Simulation summary

Q: What does DFT (PBEsol) give for interstitial Pt in diamond cubic Si in Fd-3m (in the lowest form on its migration path) (remark: the same calculation in r2SCAN missed its lab check)?
A: The relaxation volume of the defect with charge 0 is 12.6 Å3.

Q: What does DFT (PBEsol) give for the vacancy–selenium complex (Vac(Si)–Se(Si)) in 4H-silicon carbide in P6₃mc, #186 (in the lowest form on its migration path) (remark: a rival form or path lies close; not checked against measurements)?
A: The relaxation volume for q = +1, EF at the VBM is -5.8 Å3 and the relaxation volume in charge state +1 with the Fermi level at the conduction band minimum is -5.6 Å3.

Task: estimate the r2SCAN meta-GGA result for an aluminum vacancy defect (Vac(Al)) in theta-alumina (in its lowest form at each charge) (remark: not checked against measurements).
Answer: relaxation volume for q = -2, EF at the VBM -1.8 Å3 and relaxation volume in charge state -2 with the Fermi level at the conduction band minimum -16.1 Å3

Q: What does HSE06 hybrid DFT give for the fluorine–germanium complex (Fᵢ–Ge(Ga)) in wurtzite gallium nitride in P6₃mc, #186 (in its lowest form at each charge) (remark: the pair may not be bound; not checked against measurements)?
A: The relaxation volume for q = +2, EF at the VBM is 11.8 Å3, the relaxation volume in charge state +2 with the Fermi level at the conduction band minimum is 24.0 Å3, the dE_f/dε_∥ ((001) biaxial strain, tension positive, charge state +2, EF = E_VBM) is -136 meV/%, the strain derivative of the defect formation energy for uniaxial stress along [100] (tensile strain positive), charge state +2, EF at the VBM, minimum over defect orientations is -59 meV/% and the max. dE_f/dε over orientations (uniaxial stress ∥ [100], tensile ε > 0, q = +2, EF = E_VBM) is -32 meV/%.

Task: estimate the DD-r2SCAN result for Zn on Si's site in beta-Si3N4 in P63/m (in its lowest form at each charge) (remark: not checked against measurements).
Answer: relaxation volume for q = -2, EF at the VBM 9.2 Å3, relaxation volume in charge state -2 with the Fermi level at the conduction band minimum 4.7 Å3, dE_f/dε_∥ ((001) biaxial strain, tension positive, charge state -2, EF = E_VBM) -212 meV/%, strain derivative of the defect formation energy for uniaxial stress along [100] (tensile strain positive), charge state -2, EF at the VBM, minimum over defect orientations -90 meV/% and max. dE_f/dε over orientations (uniaxial stress ∥ [100], tensile ε > 0, q = -2, EF = E_VBM) -22 meV/%

Task: estimate the HSE06 hybrid DFT result for the fluorine–carbon complex (F(O)–C(O)) in orthorhombic HfO₂ (hafnium oxide) in Pca2₁, #29 (in its lowest form at each charge) (remark: not checked against measurements).
Answer: relaxation volume for q = -1, EF at the VBM 7.3 Å3, relaxation volume in charge state -1 with the Fermi level at the conduction band minimum 5.9 Å3, dE_f/dε_∥ ((001) biaxial strain, tension positive, charge state -1, EF = E_VBM) -108 meV/% and dE^f/dε under [100] uniaxial tension, charge state -1, EF = EV -1 meV/%

Task: estimate the HSE06 hybrid DFT result for the tin–nitrogen complex (Sn(Ga)–N(O)) in monoclinic InGaZnO₄ (IGZO) in P2/m, #10 (with its cations ordered, in its lowest form at each charge) (remark: not checked against measurements).
Answer: relaxation volume of the defect with charge 0 9.5 Å3, strain derivative of the formation energy in charge state 0 under tensile biaxial strain in the (001) plane -32 meV/% and strain coefficient of the formation energy for uniaxial stress along [100], tension positive, charge state q = 0 -4 meV/%